Calculated properties

Crystal & Space group & Case & Functional & Remark & Result \\
\hline
Cu2Ti & P6/mmm & - & EAM (force field) & - & minimum optical phonon frequency ω_min at the Γ point (imaginary modes negative) -53.70 cm^-1 \\
Nb2TaC2 & R-3m & - & BEEF-vdW & - & V/N 13.0 Å3/atom \\
Y2Sc2InN5 & R3m & - & PBEsol & doubtful & direction-averaged optical dielectric constant 10.62; isotropic average of the lattice thermal conductivity tensor at 300 K 8.108 W/m-K; lattice contribution to the thermal conductivity normal to the c axis at 300 K 9.279 W/m-K; lattice thermal conductivity κ_L along c at 300 K 5.765 W/m-K; isotropic average of the lattice thermal conductivity tensor at 300 K in the absence of isotopic disorder 8.112 W/m-K; zero-frequency electronic refractive index (directional average) 3.259 \\
rock-salt CdS & - & +2% (001) biaxial strain & r2SCAN & - & elastic strain energy 6.290 meV atom⁻¹; ⟨σ_∥⟩ (tension positive) 2.588 GPa \\
Pt2Cu3Ag & P3m1 & - & PET-OMat-S (machine-learned potential) & - & elastic stiffness constant C44 43.44 GPa; ν_H 0.336; longitudinal sound speed in the polycrystalline material 4.255 km/s; transverse acoustic velocity v_T in polycrystalline form 2.116 km/s; Debye temperature derived from elastic moduli 292.1 K \\
CdHgSSe & R3m & - & PBEsol & without LO-TO splitting & ω_max(Γ) 257 cm^-1 \\
Mg2AsCl & P4/mmm & - & PET-MAD-S 1.6 (machine-learned potential) & - & elastic stiffness constant C44 41.81 GPa; ν_H 0.232; longitudinal sound speed in the polycrystalline material 5.733 km/s; transverse acoustic velocity v_T in polycrystalline form 3.386 km/s; Debye temperature derived from elastic moduli 409.9 K \\
Si5C & P3m1 & - & PBEsol & without LO-TO splitting & ω_max(Γ) 719 cm^-1 \\
FeMoCr2 & Fm-3m & - & MACE-MPA-0 (machine-learned potential) & not the ground state & isotropic shear modulus μ (Hill approximation) 97.58 GPa; Young's modulus (Voigt–Reuss–Hill average) 254.4 GPa; elastic stiffness constant C11 332.1 GPa; elastic stiffness constant C12 157.2 GPa; elastic stiffness constant C44 105.0 GPa; ν_H 0.303 \\
Na4CuNCl2 & Immm & - & PET-OMat-S (machine-learned potential) & - & isotropic shear modulus μ (Hill approximation) 14.89 GPa; Young's modulus (Voigt–Reuss–Hill average) 38.29 GPa; ν_H 0.286; longitudinal sound speed in the polycrystalline material 4.720 km/s; transverse acoustic velocity v_T in polycrystalline form 2.585 km/s; Debye temperature derived from elastic moduli 304.4 K \\
Ti4Ag & I4/mmm & - & HSE06 & - & calculated VBM–CBM gap 0.00 eV \\
B2 CoZr & - & - & optB86b-vdW & not the ground state & density of states within about 0.2 eV of the Fermi energy 1.192 states/eV per atom; average v_F 3.762 10⁵ m/s; spin polarization near the Fermi level -11.04 %; maximum local spin moment 0.497 μ_B \\
GaAlLa2 & Amm2 & - & PBEsol & - & calculated VBM–CBM gap 0.00 eV \\
FeLiF6 & R-3 & - & rVV10+U & - & net magnetic moment μ 0.38 μB per atom \\
Ni2LaBaAs2 & P-3m1 & - & mBEEF & - & density of states within about 0.2 eV of the Fermi energy 0.365 states/eV per atom \\
HfCu2BaTe4 & I222 & - & r2SCAN & - & formation energy -0.78 eV per atom \\